Calculations on a (11-20)-oriented surface of SrGa₂Si₂ (space group P-3m1) (8.4 Å thick film) with HSE06 hybrid DFT yield a conduction band minimum below the vacuum level of 3.05 eV. Calculations on the (010) surface of CoAsS (space group Pca21) (16.5 Å film) with HSEsol yield a conduction band minimum below the vacuum level of 4.59 eV. Calculations on an ultrathin sheet of In₂Si₂TeS₅ with HSEsol (remark: doubtful) yield a conduction band minimum below the vacuum level of 4.27 eV. Calculations on a (001)-oriented film of CaSn₂Te₃ (~13 Å slab cut parallel to {110} of the cubic parent structure, with S occupying the outermost Te sites) with DFT-LDA yield a conduction band minimum below the vacuum level of 4.52 eV. With r2SCAN meta-GGA, we obtain for an ultrathin sheet of GeAs₂Te₄ (space group R-3m) (thickness of 2 layers) a conduction band minimum below the vacuum level of 4.30 eV. With HSE06 hybrid DFT, we obtain for the (0001) surface of Sr3RhN3 (space group P63/m) (10.5 Å film) (remark: doubtful) a conduction band minimum below the vacuum level of 2.78 eV. With r2SCAN+rVV10, we obtain for a (100)-oriented surface of Sr₂MnTeO₆ (space group I4/m) (5.6 Å thick film) (remark: not the ground state) a conduction band minimum below the vacuum level of 4.05 eV. Calculations on the (010) surface of orthorhombic-I HfO2 (space group Pbca) (15.0 Å film) with r2SCAN+SOC yield a conduction band minimum below the vacuum level of 3.07 eV. Experiment gives HfO2 (phase not stated) an electron affinity of 2.7 eV.